* NiF2 bulk (space group P42/mnm), etch reaction NiF2(s) + 2 H2(g) → NiH2(g) + 2 HF(g): ωB97M-V//r2SCAN+rVV10 (remark: only r2SCAN+rVV10 has a lab check's verdict; another spin state is close in energy) overall reaction energy per atom removed 5.23 eV
* (111)-oriented CdF2 surface, reaction Cd* + 2 F* + H2(g) → Cd vacancy + CdHF(g) + HF(g) at a top Cd atom (originally bonded to 7 F), 1.50 nm² cell: HSE06-D3(BJ)//r2SCAN+rVV10 (remark: r2SCAN+rVV10 missed its lab check on which materials etch) overall reaction energy per atom removed 4.03 eV
* fluorinated (110) surface of rutile SnO2 bearing 9.3 F atoms per nm², reaction Sn* + 4 F* + 2 THF(g) → Sn vacancy + SnF4(THF)2(g) at a top Sn atom (originally bonded to 5 O and 1 F), 1.29 nm² cell: rev-vdW-DF2//r2SCAN+rVV10 (remark: not checked against measurements; sensitive to the slab's thickness) overall reaction energy per atom removed 2.85 eV
* six-coordinate site of α-AlF3(01-12), reaction Al* + 3 F* + 2 HI(g) → Al vacancy + AlFI2(g) + 2 HF(g) at a top Al atom (originally bonded to 6 F), 1.92 nm² cell: rev-vdW-DF2//r2SCAN+rVV10 (remark: r2SCAN+rVV10 missed its lab check on which materials etch) overall reaction energy per atom removed 5.50 eV
* HfF4(100) with one added HfF4 unit, reaction Hf* + 4 F* + CH3OH(g) → HfF3(OCH3)(g) + HF(g) at the added Hf atom (originally bonded to 6 F), 1.52 nm² cell: rev-vdW-DF2//r2SCAN+rVV10 (remark: r2SCAN+rVV10 missed its lab check on which materials etch) overall reaction energy per atom removed 1.72 eV
* InF3(01-12), reaction In* + 3 F* + CF3COOH(g) → In vacancy + InF2(CF3COO)(g) + HF(g) at a top In atom (originally bonded to 6 F), 1.17 nm² cell: RPBE//r2SCAN+rVV10 (remark: r2SCAN+rVV10 missed its lab check on which materials etch) overall reaction energy per atom removed 2.99 eV
* a-ZrF4, reaction Zr* + 4 F* + 4 HNMe2(g) → Zr vacancy + Zr(NMe2)4(g) + 4 HF(g) at a top Zr atom (originally bonded to 6 F), 1.39 nm² cell: rev-vdW-DF2//r2SCAN+rVV10 (remark: r2SCAN+rVV10 missed its lab check on which materials etch; one site of one small amorphous model) overall reaction energy per atom removed 7.09 eV
* ZnF2 bulk (space group P42/mnm), etch reaction ZnF2(s) + 2 Htfac(g) → Zn(tfac)2(g) + 2 HF(g) (tfac = trifluoroacetylacetonate): r2SCAN+rVV10 overall reaction energy per atom removed 1.68 eV